{"compound": "Co2Ni2PtCuAl6", "space_group": "#25", "method": "DFT-PBE", "remark": "doubtful: it includes the strain energy of another functional's geometry", "energy of mixing from Co2Ni3CuAl6 and Co2Pt3CuAl6 in the Pmm2 structure [meV/atom]": 9.703}